DFT results

r²SCAN+D3(BJ)-ATM run on CsKRbBiF6 [R3] (remark: doubtful: the cell and its end members may not have kept one structure) finished: CsRb2BiF6–CsK2BiF6 mixing energy (R3 endmembers as reference) = -10.01 meV/atom